Computed values

cubic rubidium hydride (Fm-3m, #225) (in the KH lattice) was studied in DFT (PBEsol), where its average nearest-neighbour interatomic distance equals 2.788 Å and its average nearest-neighbor distance at the 6-coordinate Rb site equals 2.788 Å.

SnGeO4 (P21/c) (+1.6% biaxial strain in the (001) plane, other dimensions held) was studied in DFT (PBEsol), where its average nearest-neighbour interatomic distance equals 1.939 Å, its shortest Ge–X distance (X in the first shell) equals 1.882 Å and its longest Ge–neighbour distance in the first coordination sphere equals 2.007 Å.

Within r2SCAN meta-GGA, orthorhombic Zr3SiO8 (Immm, #71) (in the Sn3SiO8 lattice) is found to have an average nearest-neighbour interatomic distance of 1.886 Å and an average nearest-neighbor distance at the 6-coordinate Zr site of 2.069 Å.

orthorhombic Pb2TiSnO6 (Pmm2, #25) (strained +1.8% in shear between [010] and [001]) was studied in DFT (PBEsol), where its average nearest-neighbour interatomic distance equals 2.040 Å, its shortest O–X distance (X in the first shell) equals 1.781 Å and its longest O–neighbour distance in the first coordination sphere equals 2.141 Å.